Computed values

Si$_{2}$Cl$_{6}$ adsorbed on the Co/Si-terminated (100) surface of CoSi precovered with 1.3 iPr-amd per nm², 1.56 nm² cell, iPr-amd: N,N'-diisopropylacetamidinate
functional: RPBE//rev-vdW-DF2
remark: the same calculation in rev-vdW-DF2 missed its lab check on clean surfaces; an adsorbed state may be short-lived; the clean surface's cell may differ in width
weakening of adsorption relative to the clean surface (positive if weaker): 1.23 eV

oxygen vacancy with an added chlorine atom near the interface of amorphous SiO$_{2}$ deposited on β-Ga$_{2}$O$_{3}$($\bar{2}$01), 1.0 Å into β-Ga$_{2}$O$_{3}$ from interface 1
functional: HSE06
remark: one site in one model
net spin magnetic moment in charge state -1: 0.00 μB
d(Cl–Ga), shortest bond of the Cl atom, q = -1: 2.220 Å
atomic charge of Cl in the intrinsic atomic orbital basis, charge state -1: -0.07 e

AbA BcB-stacked Janus bilayer MoSSe (Se-Mo-S/S-Mo-Se), biaxial strain of +4%, stacking sequence read from the bottom up, capital letters denote anions
functional: HSE06 on r²SCAN+rVV10 geometries
remark: not checked against measurements
energy separation of the two uppermost valence bands at the K point: 73 meV
site-averaged interlayer electrostatic potential difference φ$_{upper}$ − φ$_{lower}$: -69.3 mV

an extra F atom in amorphous Ta4N, in one cell, at the highest saddle of the easiest endless path, with nearby atoms Ta 1.99, Ta 2.02, Ta 2.07 Å away, without zero-point energy
functional: PBEsol on rescaled r²SCAN geometries
remark: not checked against measurements; a most stable site has a host atom moved to another place, and a lower one may have been missed; for H in metallic glasses such barriers are mostly above the measured ones; a learned potential made the glass
diffusion barrier: 2.12 eV

Ru(acac)2(CO)$_{2}$* → Ru(acac)(CO)$_{2}$* + acac* on Ru(10$\bar{1}$5) with 5.9 Al nm⁻² preadsorbed, 1.69 nm² cell, acac: acetylacetonate
functional: rev-vdW-DF2
remark: this method missed its lab check on clean surfaces' barriers; the barrier may be too high, as the path starts above the reactants' lowest state; an earlier saddle may be higher
barrier height from the adsorbed reactant to the transition state: 0.50 eV
apparent activation energy relative to the gas-phase reactant: -4.03 eV

Br in bcc Mo at the Σ = 3 symmetric tilt boundary, GB plane (112), rotation axis [1$\bar{1}$0], most stable site, solute coverage of 1 atom per 0.73 nm²
functional: r²SCAN
solute-to-nearest-Mo distance for the Br solute: 2.65 Å
Bader charge of solute Br: -0.72 e
V$_{Vor}$(Br solute): 16.5 Å^3

Re_4 cluster supported on bare rutile TiO$_{2}$(110), most favorable lying-down configuration
functional: r²SCAN+rVV10
remark: depends on the slab's thickness
minimum Re–Re distance within the cluster: 2.27 Å
min. distance to a surface oxygen atom: 1.96 Å
Q$_{Bader}$ of the cluster: 1.73 e
cluster net spin magnetic moment from Hirshfeld analysis: 0.8 μB
adhesion energy of the cluster to the support, without cluster relaxation energy (positive = attractive): 8.44 eV

amorphous indium-gallium oxide (1:2 In:Ga), O atom (bonded to 2 In and 1 Ga; 3.06 Å from the defect) at an O vacancy (charge 0; the missing O was bonded to 3 Ga; nearest metals Ga at 1.6 Å, Ga at 1.7 Å, Ga at 2.3 Å, Ga at 2.9 Å and Ga at 3.1 Å)
functional: LAK on r²SCAN geometries
remark: such values missed their lab check; a learned potential made the glass
¹⁷O C_Q: 2.80 MHz

InAlP$_{2}$ (P$\bar{4}$m2), $\mathrm{Pb_{Al}}$ center
functional: HSE06
remark: this method missed its lab check on levels
PL FWHM (300 K, hole capture, initial charge 0): 0.30 eV

superlattice of alternating (111) layers of perovskite CaTiO$_{3}$ and CaZrO$_{3}$, 2/2 layers, relaxed at zero stress, Pc, referred to pseudocubic axes, a ≤ b ≤ c
functional: LDA
remark: the same calculation in r2SCAN+rVV10 missed its lab check
soft-mode frequency (E ∥ a): 99 1/cm
soft-mode frequency along the b axis: 129 1/cm
c-axis soft-mode frequency: 129 1/cm
fractional soft-mode contribution to ε$_{ion}$ along a: 0.24
proportion of the ionic dielectric response along b arising from the soft phonon: 0.15
fractional soft-mode contribution to ε$_{ion}$ along c: 0.15

hydroxylated α-cristobalite SiO$_{2}$(101) (single silanols, 4.9 OH/nm²), reaction O-InMe2* + H → O-InMe* + CH4 (ligand's removal by a hydrogen atom; following O-H* + InMe3 → O-InMe2* + CH4; the grafted In is bonded to one O and one OH of the surface), 1.63 nm² supercell
functional: rev-vdW-DF2//r²SCAN+rVV10
remark: not checked against measurements
reaction energy from separated reactants to separated products: -2.00 eV
reaction energy ΔE$_{r}$ before product desorption, referenced to the separated reactants: -2.15 eV
ΔE for desorption of the volatile product: 0.16 eV

Al$_{4}$Sb$_{3}$As (P$\bar{4}$3m), $\mathrm{Ir_{Al}}$ center, chemically ordered alloy
functional: DD-RSH-CAM
remark: a lower state may be missing
most positive stable charge state: 1 e

the gas-phase abstraction B(CH3)3 + O → B(CH2)(CH3)2 + OH
functional: transition-state theory with Eckart tunneling on r²SCAN-D4//ωB97X-D3(BJ)
log10 k$_{HPL}$ at 100 °C (k in cm³/molecule/s): -9.3
log10 k$_{HPL}$ at 200 °C (k in cm³/molecule/s): -9.5
log10 k$_{HPL}$ at 300 °C (k in cm³/molecule/s): -9.7
log10 k$_{HPL}$ at 400 °C (k in cm³/molecule/s): -9.8

vapor-phase conversion of TaH$_{2}$Br$_{3}$ and AlH$_{3}$ into TaH$_{3}$Br$_{2}$ and AlH$_{2}$Br by exchange of ligands
functional: ωB97X-D3(BJ)
ΔS$_{TS}$ (298 K, 1 bar, singlet, step 1 of 2, vs. separated reactants): -157.8 J/(mol K)
ΔZPVE (TS minus isolated reactants, singlet PES, step 1 of 2): 14.4 kJ/mol

coherently strained Al$_{0.25}$Ga$_{0.75}$N on GaN(0001), N atom (bonded to 1 Al at 1.90 Å and 3 Ga at 1.95 to 2.00 Å; 3.1 Å from the defect's centre; 6.1 Å into the Al0.25Ga0.75N from the interface at the Ga face (0001) of GaN) at an N vacancy (charge 0; spin moment 1 μB; 6.1 Å into the Al0.25Ga0.75N from the interface at the Ga face (0001) of GaN) in a stack
functional: PBEsol ΔSCF on HSE06 geometries
remark: atoms' shifts narrowly missed their lab check; one small model of the interface; the alloy is an ordered stand-in; the mean of any spin-split line
N 1s BE shift vs. the same atom without the defect: -0.01 eV

non-crystalline Ga$_{2}$O$_{3}$, O atom (bonded to 3 Ga; 3.93 Å from the defect) at interstitial H (charge -1; as a hydroxyl; nearest metals Ga at 2.3 Å, Ga at 2.3 Å, Ga at 2.4 Å, Ga at 2.5 Å and Ga at 2.9 Å)
functional: LAK on r²SCAN geometries
remark: such values missed their lab check; a learned potential made the glass; metals trap two of the electrons; includes a lasting rearrangement of the glass
¹⁷O C_Q: 5.43 MHz

polar orthorhombic (Pca21) ZrO2 with La on 6.25% of the cation sites and Nb on 6.25% of the cation sites, (001) film at +2% biaxial strain, one quasi-random Zr28La2Nb2O64 cell, uniform polarization reversal with oxygen crossing the cation planes, through Pbcm
functional: LDA
remark: not checked against measurements
energy barrier for polarization reversal: 124.5 meV per formula unit
total energy change on polarization reversal with the dopant configuration frozen: 0.3 meV per formula unit
spontaneous polarization P$_{s}$ (half the switched charge along c): 69.3 μC/cm²

conversion of adsorbed Hf(NH$_{3}$)Cl$_{2}$ to adsorbed Hf(HCl)(NH$_{2}$)Cl on the Hf/N-terminated HfN(100) surface
functional: rev-vdW-DF2
remark: this method missed its lab check; only an estimate, as no saddle converged
barrier height from the adsorbed reactant to the transition state: 1.62 eV

2H-molybdenum disulphide (P6$_{3}$/mmc), $\mathrm{Cl_{S}}$–$\mathrm{O_{S}}$, 2H polytype, at the measured lattice, charge 0, Cs symmetry, local vibrational mode: the 3rd highest of 3
functional: r²SCAN
remark: may lie within the host's longitudinal optical band
fractional contribution of the defect's oxygen atom to the kinetic energy of the mode: 0.88
mode KE fraction on one Mo at 2.06 Å from defect O (higher of 2 values): 0.05
fraction of the mode's kinetic energy on a Mo atom 2.06 Å from the defect's O atom (smaller fraction of 2 such atoms): 0.05
tilt of the defect O atom's oscillation direction away from the c-axis: 87 degrees

reactant complex of the gas-phase reaction MoCp2 + Si(NH2)(OSiH3)3 → MoH(NHSi(OSiH3)3)Cp2, triplet; second reactant: a molecular model of an amino group on oxide; surface modeled: silicon oxynitride
functional: ωB97X-D3(BJ)
scissile H–N bond distance: 1.01 Å
Mayer bond order of the H–N bond broken in the reaction: 0.90
separation of the molybdenum and hydrogen atoms between which the reaction forms a bond: 2.91 Å
Mo-H MBO (bond formed on reaction): 0.05
separation of the molybdenum and nitrogen atoms between which the reaction forms a bond: 3.88 Å
Mo-N MBO (bond formed on reaction): 0.00

hexagonal lanthana (P$\bar{3}$m1), $\mathrm{Si_{La}}$–$\mathrm{Sr_{La}}$, charge +1, spin 1/2, about C1 symmetry, nucleus: Sr with 6 O at 2.40 to 2.78 Å, part of the defect, 5.51 Å from the atom with the most spin
functional: r²SCAN on HSE06 geometries
remark: a lower, rearranged state exists
C$_{Q}$(⁸⁷Sr): 84.7 MHz
Voronoi atomic spin population ρ: 0.000 electrons

rutile germania, $\mathrm{Ga_{Ge}}$–$\mathrm{N_{O}}$, charge +4, C1 symmetry, local vibrational mode: the 2nd highest of 2 found about its light atoms, mainly a stretch of O-N
functional: r²SCAN
remark: its lab check passed, but had no case like this
isotopic shift in harmonic frequency on replacing the defect's ¹⁴N with ¹⁵N: -25.1 1/cm
harmonic wavenumber shift Δν for ¹⁸O-for-¹⁶O substitution at one oxygen atom 1.28 Å from the defect's nitrogen: -18.7 1/cm

Si(100)-(2×1):H with one H bonded to each Si of every dimer, band of the C-C stretch of CH3 bonded to C (mixed with the rock of CH3 bonded to C; skeletal bend at C bonded to three C and N; the highest in wavenumber of 3 such; 4 modes per cell) at the reacting site after the step Si-H* + Mo(NtBu)2(NMe2)2 → Si-Mo(NtBu)2(NMe2)* + HNMe2, cell area 1.2 nm²
functional: PBEsol
remark: the product may have lower forms
intensity-weighted harmonic frequency ΣI_iω_i/ΣI_i: 1195 1/cm

diamond-cubic germanium, $\mathrm{In_{Ge}}$–$\mathrm{v_{Ge}}$, at the measured lattice, charge -2, spin 1/2, about C2h symmetry, nucleus: Ge with 4 Ge at 2.45 to 2.49 Å, 4.61 Å from the atom with the most spin, mean of 2 alike
functional: r²SCAN on HSE06 geometries
remark: probably depends on the cell's size; sensitive to the k-mesh; the isotropic part lacks core polarization
⁷³Ge isotropic HF parameter a: 1.79 MHz
anisotropic ⁷³Ge hyperfine coupling constant b (A∥ = a + 2b): 0.17 MHz